Computed values

Formula & Symmetry & Case & Method & Remark & Result \\
\hline
CaHOF(100) surface & #31 & 8.8 Å slab & r2SCAN+rVV10 & - & ionization energy 5.67 eV \\
Mg3In2Sn3 & P-1 & - & PBEsol & - & density of electronic states g(E) within roughly 0.4 eV on either side of the Fermi level 0.415 states/eV per atom \\
CdHg2ZnTe4 & #115 & point defect V_Te^{0} (next to 2 Hg and 2 Zn), supercell of 32 atoms & HSE06 & - & calculated largest E_g near the Fermi energy 1.000 eV; calculated gap between the highest occupied and lowest unoccupied levels 1.000 eV \\
Zn2WO4(001) surface & #15 & 6.5 Å slab & SOGGA & doubtful: the cells may differ in a second way, such as a distortion that only some of them made, so their differences needn't come from the stated change & ionization energy 5.11 eV \\